Calculated properties

Al2 La1 Si1 Sn1 (Cmcm) by GGA-PBEsol -> calculated density 5.222 g/cm^3, nearest-neighbor distance averaged over all atoms 2.740 Å, a-axis length 6.149 Å, b 11.71 Å, c-axis length 6.000 Å, average distance from Si to its 5 nearest neighbors 2.591 Å
ordered Cd0.5Hg1.5GeTe4 (C2) by HSE -> volume 35 Å3/atom
Sn1 Ti3 (I4/mmm), (100) face, 4.0 Å film by LDA -> workfunction 3.9 eV
MgZn3S3Te (Pm), neutral S vacancy (site 3 of 3), 32-atom cell by HSE -> theoretical widest band gap in the vicinity of the Fermi level 1.900 eV, theoretical occupied-unoccupied gap 1.900 eV
LiC2HO2 (P-1), (110) surface, 8.9 Å film by HSE -> theoretical energy gap 4.6 eV
Mg2 Nb1 Pd3 (P4/mmm), (101) face, 14.1 Å film by r²SCAN -> surface energy γ 1.7 J/m^2
C1 Nb1 V1 (C2/m), (010) face, 6.0 Å film by r2SCAN+D3(BJ)-ATM -> mean density of states in a window of roughly ±0.2 eV centred on EF 0.707 states/eV per atom
NaMg2AlS4 (I-42m), In substituting for Al, 1 in 8 by MACE-MPA-0+D3(BJ) (machine-learned potential) -> substitution energy E_sub 1.6 eV
As1 Cu5 Pt6 (Immm) by SevenNet-0 (machine-learned potential) -> lowest Γ-point phonon frequency excluding acoustic modes (imaginary reported as negative) 58.11 cm⁻¹
Ni1 Pt3, slab model of the (100) surface, about 8 Å thick by WC -> mean density of states in a window of roughly ±0.2 eV centred on EF 1.680 states/eV per atom, spin polarization near the Fermi level -21.57 %, maximum atom-resolved spin moment 0.718 μB
Bi4 S1 Y5 (I4/m), (001) face, 9.2 Å film by r2SCAN+SOC -> theoretical energy gap 0.0 eV
NaO3 (Imm2), (100) surface, 9.3 Å film by HISS (remark: doubtful: the cells may differ in a second way, such as a distortion that only some of them made, so their differences needn't come from the stated change) -> mean density of states in a window of roughly ±0.2 eV centred on EF 0.429 states/eV per atom